First-principles data

trigonal Te [P3_121] | DFT (r2SCAN) | K0 17 GPa; vs observed: bulk modulus 23 GPa (298 K, isothermal)